[DD-PBE0 on HSE06 geometries] wurtzite GaN [P6_3mc], nearest-neighbor Mn_Ga–Vac_Ga pair, charge 0, spin 5/2, about Cs symmetry, nucleus: Ga with 4 N at 1.92 to 1.95 Å, 5.54 Å from the atom with the most spin, mean of 2 alike (remark: may be spin-contaminated): e²qQ/h for ⁶⁹Ga = 11.2 MHz, integrated spin magnetization in the atom's Voronoi volume = -0.005 electrons